Compound & Symmetry & Case & Theory & Remark & Result \\
\hline
Sc$_2$InGaO$_6$ & P$\bar{3}$m1 & +1.5% strain along the [0001] axis, no transverse cell relaxation & PBE & without LO-TO splitting & ω$_{max}$(Γ) 623 1/cm \\
Li2CuAl3O6 & C2/m & - & SevenNet-l3i5 (machine-learned potential) & - & ΔH$_f$ -2.39 eV atom⁻¹ \\